compound	space group	case	method	remark	result
gas-phase dissociative electron attachment e⁻ + GaCl(OEt) → GaCl + OEt⁻	-	-	ωB97M-V//ωB97X-D3(BJ)	not checked against measurements	minimum energy thermochemically required for the reaction at 0 K -0.21 eV
bixbyite indium sesquioxide	Ia-3, #206	diffusion of In-site Zr via In vacancies, path: the lowest for long-range travel, charge -2	DFT (r2SCAN)	not checked against measurements	diffusion barrier 2.72 eV
gas-phase reaction BH2(NMe2) → BH3 + MeN=CH2	-	-	PBE0-D3(BJ)	not checked against measurements	molar enthalpy of reaction, Δ_rH_m, at 298 K 274.0 kJ/mol; entropy of reaction at 298 K and 1 bar 159 J/(mol K)
transition state of the gas-phase reaction Ru(EtCp)(dmpd) + Si(OH)(NH2)3 → Ru(OSi(NH2)3)(EtCp) + Hdmpd	-	singlet path; second reactant: a molecular model of a silanol on nitride; surface modeled: silicon nitride; Hdmpd: 2,4-dimethyl-1,3-pentadiene, dmpd: 2,4-dimethylpentadienyl	ωB97X-D3(BJ)	-	incipient H–C bond distance 1.37 Å; Mayer bond order of the forming H-C bond 0.57
scission of surface-bound Al(CH3)F into surface-bound AlF and CH3 on the Al/Co termination of CoAl(110)	-	-	RPBE//rev-vdW-DF2	-	transition-state energy relative to the adsorbed reactant 0.37 eV
Ga-Zn-O in the amorphous phase (Ga:Zn at. ratio 1:2)	-	Zn atom (bonded to 4 O; 2.50 Å from the defect) at interstitial H (charge -1; as a hydroxyl; nearest metals Ga at 2.4 Å, Zn at 2.5 Å, Zn at 2.5 Å, Zn at 2.6 Å and Zn at 3.0 Å)	DFT (r2SCAN)	such values missed their lab check; a learned potential made the glass; it may ionize in a larger cell; metals trap two of the electrons, and in HSE06 such forms are almost never as stable as charge +1	⁶⁷Zn quadrupolar coupling constant C_Q 19.8 MHz; asymmetry parameter η of the electric field gradient tensor 0.55
clean W(110)	-	ordered monolayer of the thiol C11H24OS (R-SH → RS* + ½ H2, R = 11-hydroxyundecyl), 3.54 molecules per nm², 1 per cell	optB88-vdW on rev-vdW-DF2 geometries	not checked against measurements; noisy by about 0.05 eV	WF of the uncoated surface 5.05 eV
clean ZrAl(001) surface (CrB-type structure)	-	primitive surface cell	DFT (r2SCAN)	not checked against measurements	probability of electron reflection into another band 0.05